indium phosphide (InP), (110)-oriented film, about 8 Å thick by GGA-PBE -> ionization energy 5.24 eV
TiGe2O6 (C2), (001) surface, 17.3 Å film by LDA -> ionization energy 8.50 eV
SbGaSe2Te, 2D sheet by LDA (remark: doubtful) -> ionization energy 4.62 eV
strontium telluride (SrTe), (110)-oriented film, about 9 Å thick, with Ba for the outermost Sr by GGA-PBE -> ionization energy 3.90 eV
(010) Ga2AlAsSb2 surface (Imm2), 4.3 Å film by GGA-PBE -> ionization energy 4.93 eV
sodium borohydride (NaBH4) (P4_2/nmc), (001) surface, 8.7 Å film by r²SCAN -> ionization energy 7.08 eV
(11-20) CdHgSSe surface (R3m), 8.6 Å film by GGA-PBE -> ionization energy 5.67 eV
(11-20) InGa2SbAs2 surface (P3m1), 6.4 Å film by HSE06 -> ionization energy 5.22 eV
orthorhombic tridymite (silica) (C222_1), (110) surface, 4.4 Å film by HSEsol -> ionization energy 9.72 eV; vs observed: SiO2 (amorphous): ionisation energy 9.4 eV
(100) tetragonal zirconia surface, 5.4 Å film by r²SCAN -> ionization energy 5.20 eV
wurtzite MgTe (P63mc), (11-20) surface, 9.1 Å film by GGA-PBEsol -> ionization energy 5.95 eV
α-PtO2 (P-3m1), sheet, 4 layers by r²SCAN -> ionization energy 7.25 eV
(11-20) InGa2Al2Sb5 surface (R3m), 6.6 Å film by r2SCAN0+D4 (remark: doubtful: the step to a band edge, which was taken from another method's bands, may not hold here) -> ionization energy 5.49 eV
(110) rock-salt strontium sulfide surface (Fm-3m), 16.9 Å film by r²SCAN -> ionization energy 4.27 eV
InAlO3 (Cc), (010) surface, 6.1 Å film by HSE06@PBE -> ionization energy 7.69 eV
(010) Al3PAs2 surface (Imm2), 18.0 Å film by GGA-PBE -> ionization energy 5.41 eV
Sr4BiSb (I4mm), (100) surface, 5.0 Å film by vdW-DF-cx -> ionization energy 0.79 eV
Ge4H, 2D sheet, with Br for the outermost H by HSE06 -> ionization energy 5.89 eV
indium oxide (In2O3) (C2/m), (100) surface, 5.8 Å film by GGA-PBEsol -> ionization energy 6.39 eV; vs observed: In2O3 (Ia-3): ionisation energy 8.15 eV
lead bromide (PbBr2) (R-3m), 2D sheet, 2 layers by HSE06 -> ionization energy 7.63 eV
cesium triiodide (CsI3) (Pnma), (001) surface, 15.7 Å film by PBE+D3(BJ) -> ionization energy 6.07 eV
tin monoxide (SnO) (Pmn2_1), 2D sheet, 3 layers by r2SCAN+D3(BJ) -> ionization energy 5.28 eV; vs observed: SnO (P4/nmm): ionisation energy 4.65 eV (film, p-type, measured in air, photoelectron spectroscopy in air)
(100) Cs3BrI2 surface (Cmmm), 6.3 Å film by GGA-PBEsol -> ionization energy 4.89 eV
Si2CGe (P3m1), (11-20) surface, 6.9 Å film by GGA-PBE -> ionization energy 4.40 eV